Computed values

Q: What does r²SCAN give for silicon on the Al sublattice at the Σ3 (111)[1$\bar{1}$0] symmetric tilt grain boundary in RuAl with the CsCl structure (solute coverage of 1.62 nm⁻²) (remark: the solute's site lies off the boundary plane)?
A: The minimum Si-Ru distance is 2.40 Å, the minimum Si-Al distance is 3.00 Å, the Si solute Bader net charge is 0.63 e and the change in grain boundary normal expansion with respect to the clean boundary is 0.00 Å.

Q: What does r2SCAN+rVV10//rev-vdW-DF2 give for the reaction HCl* → Cl* + H* on Ni/Si-terminated NiSi(111) precovered with 3.5 Cl per nm² (1.16 nm² of surface per periodic cell) (remark: the same calculation in rev-vdW-DF2 missed its lab check on clean surfaces' barriers; the layer rearranges into a higher form than its reference, and a lower one may exist)?
A: The E$_a$,rev (from separately adsorbed products) is 1.45 eV.

Task: estimate the r²SCAN result for Ru on the Ga site in zinc-blende GaP (remark: the spin is unsure).
Answer: number of unpaired electrons per defect of charge +1 0.0, number of unpaired electrons per defect of charge 0 1, number of unpaired electrons per defect of charge -1 0.0, number of unpaired electrons per defect of charge -2 1, on-site magnetic moment of Ru in the 0 charge state, integrated over the PAW sphere 0.50 Bohr magnetons and on-site magnetic moment of Ru in the -2 charge state, integrated over the PAW sphere 0.49 Bohr magnetons

Q: What does r2SCAN ΔSCF give for B on the As site in zinc-blende GaAs [F$\bar{4}$3m, cubic] (charge 0, atom: Ga with 1 B at 2.09 Å and 3 As at 2.49 to 2.51 Å, 2.1 Å from the defect) (remark: such values missed their lab check, which had only other elements; one k-point can split like atoms by about 0.3 eV)?
A: The Ga 2p core-level shift relative to the perfect crystal is -0.41 eV, the initial-state component of the gallium 2p XPS chemical shift, referenced to the defect-free host is -0.39 eV and the screening contribution to the Ga 2p binding-energy shift with respect to the pristine crystal is -0.02 eV.

Q: What does PBE0-D3(BJ) give for the gas-phase reaction AlF3(C2H4) → AlF3 + C2H4?
A: The initial-state Al-C bond length for the ligand that is lost is 2.457 Å, the summed Wiberg-Mayer bond order to the departing ligand is 0.30, the q$_{Bader}$(LG), reactant (LG = leaving group) is 0.06 e and the D$_e$ (frozen fragment geometries) is 98 kJ/mol.

Task: estimate the r2SCAN + Boltzmann transport result for hexagonal Cu$_3$Sn [P6$_3$/mmc, hexagonal] (remark: this method missed its lab check).
Answer: phonon-limited electrical resistivity along a at 673 K 17.6 μΩ cm, electron-phonon resistivity at 673 K along [001] 14.8 μΩ cm and orientationally averaged phonon-limited resistivity at 673 K 16.5 μΩ cm

Task: estimate the HSE06-D3(BJ)//r2SCAN+rVV10 result for bis(cyclopentadienyl)dimethylhafnium adsorbed on a full inhibitor layer of aniline (bound by aniline + OH* → C6H6N* + H2O; 4.2 per nm²) on amorphous HfO2 with 6.7 OH per nm² (1.19 nm² cell) (remark: not checked against measurements; one patch of a glass that a learned potential made).
Answer: molecular adsorption energy (negative if bound) -0.72 eV

Task: estimate the PBE0-D3(BJ)/SMD//B3LYP-D4 result for the splitting of the silicon model compound SiH$_2$(SiH$_3$)-SiH$_3$ at the Si-Si bond by the H$_2$F$_3$⁻ anion in water (microsolvated by 3 extra waters, 1 mol/L etchant, associative route) (remark: this method missed its lab check).
Answer: Gibbs energy of activation at 25 °C taken as the largest increase from the reactants or any preceding minimum 107.0 kJ/mol and log10 of the reaction rate per bond in 1/s from the Eyring equation at 25 °C with 1 M etchant -6.0